DFT results

- Ti₂Ta₂GeSi in No. 99, +2.25% shear strain between [110] and [001]: LDA electronic density of states near the Fermi level (within about 0.2 eV) 0.548 states/eV per atom, strain energy per atom 2.000 meV per atom, σ_shear 1.903 GPa
- cubic scandium(III) nitride, +1.5% uniaxial strain along [111]: WC electronic density of states near the Fermi level (within about 0.2 eV) 0.027 states/eV per atom
- Ga₃AuBa in No. 107: HISS electronic density of states near the Fermi level (within about 0.2 eV) 0.335 states/eV per atom
- Pd₅CuTi₂ in No. 139: r²SCAN (remark: doubtful: two programs disagree under PBEsol) electronic density of states near the Fermi level (within about 0.2 eV) 0.686 states/eV per atom
- TaAl4 in R-3m: MS1 electronic density of states near the Fermi level (within about 0.2 eV) 0.463 states/eV per atom
- TlKSi in No. 187: PBEsol electronic density of states near the Fermi level (within about 0.2 eV) 0.116 states/eV per atom, arithmetic mean of the Voigt and Reuss shear moduli 15.99 GPa, Young's modulus (Voigt–Reuss–Hill average) 39.71 GPa, stiffness matrix element C11 80.76 GPa, stiffness matrix element C12 29.14 GPa, stiffness matrix element C13 3.68 GPa
- NiCuLaGe₂ in No. 119, on the lattice of LaCuAuGe2: PBEsol electronic density of states near the Fermi level (within about 0.2 eV) 0.523 states/eV per atom, unscreened plasma energy averaged over polarisation directions 4.607 eV, intraband plasma frequency ωp (E ∥ ab) 4.163 eV, intraband plasma frequency ωp (E ∥ c) 5.386 eV, (ρλ)_avg over directions 13.80 10⁻¹⁶ Ω m², resistivity–mean free path product in the basal plane 16.33 10⁻¹⁶ Ω m²
- Mo₅Ti in No. 164: AM05 (remark: doubtful) electronic density of states near the Fermi level (within about 0.2 eV) 0.499 states/eV per atom